Simulation summary

1. monoclinic ordered Zr₀.₅Ti₀.₅AsSe (space group C2/m, No. 12): MS-B86bl (remark: doubtful: it includes the strain energy of another functional's geometry) energy per atom referenced to the Imm2 atomic arrangement 1.578 meV/atom
2. Sn3SSeTe (space group C2/m), C2 order with 57% unlike pairs: DFT (PBEsol) (remark: doubtful: it relaxed to a cell whose proportions differ from the given one's by over 8%) energy per atom referenced to the Imm2 atomic arrangement -7.371 meV/atom
3. monoclinic Ti₂Mg₂SrO₇ (space group Cm, No. 8), ordered Cm structure with 50% unlike-atom pairs: DFT-LDA (remark: doubtful: it includes the strain energy of another functional's geometry) energy per atom referenced to the Imm2 atomic arrangement 102.6 meV/atom
4. monoclinic Cd₃S₂Te (space group Cc, No. 9): optB88-vdW (remark: doubtful: it includes the strain energy of another functional's geometry) energy per atom referenced to the Imm2 atomic arrangement -1.763 meV/atom